Simulation summary

compound, symmetry, case, theory, remark, result, measured
Hf3O, R-3c, (21-31) surface, r2SCAN+rVV10, -, surface energy σ 2.45 J m-2, -
hexagonal Nb2AlB6, P6/mmm, -, r²SCAN, -, mass density 5.68 g/cm^3; decomposition energy (negative if stable) 43 meV per atom; cohesive energy of the solid 6.47 eV/atom; DOS at EF 0.28 per eV per atom, -
tetragonal GdPb, P4/mmm, -, r²SCAN, -, bulk modulus 58 GPa, -
(-321) alpha-PbBiVO5 surface, -, -, r²SCAN, -, surface energy σ 0.33 J m-2, -
(010) triclinic Pd13Te2 surface, P-1, -, r²SCAN, "on (010), next to Pd", dissociation barrier of adsorbed H2O (r2SCAN) 1.15 eV; r2SCAN activation energy for H2O dissociation from the gas phase 0.66 eV; r2SCAN dissociative adsorption energy of H2O (adjacent fragments) -0.18 eV; DFT-r2SCAN transition-state energy for bond cleavage in H2O 0.66 eV, -
wadeite-type Rb2SnSi3O9, -, -, r2SCAN+rVV10, -, calculated bandgap energy 4.88 eV, -
alpha-rhombohedral B, -, -, "the study of doping limits (r2SCAN, against HSE06's band edges)", -, n-type doping limit (E_CBM − EF) -0.37 eV; p-type Fermi level limit above Ev -1.08 eV; lower of the n-type and p-type doping limits -1.08 eV, -
orthorhombic Pt2B, Pnnm, -, r²SCAN, -, mass density 16.95 g/cm^3; decomposition energy (negative if stable) -42 meV per atom; cohesive energy of the solid 6.14 eV/atom; DOS at EF 0.20 per eV per atom, -
(100) tetragonal Nb4Fe4Si7 surface, I4/mmm, -, r²SCAN, -, E_vac − EF 4.90 eV, -
Li2Ag6Al, P42/mnm, (211) surface, r²SCAN, -, surface energy σ 1.00 J m-2, -
cubic ordered Ga0.75Al0.25P, P-43m, substitutional Ge impurity at the P site (Ge_P), "the study of a defect (r2SCAN, against HSE06's band edges)", -, E_f(defect) at EF = (EV + EC)/2 for the most favorable chemical potentials 0.57 eV, -
monoclinic Be2Ge2As3P, C2, Ge on the As site (Ge_As), a hydrogen-like model (on r2SCAN's band mass), a hydrogen-like estimate, "defect acceptor level above the valence band edge 0.04 eV; min(ET − EV, EC − ET) for the deepest defect level 0.04 eV", -
cubic GdF3, Fm-3m, -, r²SCAN, -, formation energy per atom -4.17 eV/atom, GdF3 (Pnma): formation enthalpy -1691 kJ/mol (298 K)
MgHgTe2, I-42d, (110) surface, r²SCAN, -, surface energy σ 0.25 J m-2, -
(0001) hexagonal YHf3N4 surface, P6_3/mmc, -, r²SCAN, -, surface energy σ 2.15 J m-2, -
rhombohedral HfTi2C2, R-3m, -, GGA-PBEsol, -, formation energy per atom -0.78 eV/atom, -